First-principles data

| Formula | Case | Theory | Remark | Zr 3d5/2 BE (vs. E_vac of the adsorbate-free surface, one-point calibration to experiment) [eV] |
|---|---|---|---|---|
| hydroxylated monoclinic ZrO2(-111) surface (4.5 bridging OH/nm²) | surface Zr atom (bonded to 7 O, and to O of the adsorbate; 1.5 Å below the adsorbate-free surface's top heavy atom) beside reacted tBuCOOH (split into C5H9O2 (on Zr) and H (on O)), adsorption density 0.75 nm⁻² | PBEsol ΔSCF on r2SCAN+rVV10 geometries | its lab check passed, but had no case like this; its calibration, in a metal, may not carry over; other products may be lower; less sure for a transition metal in a compound | 186.30 |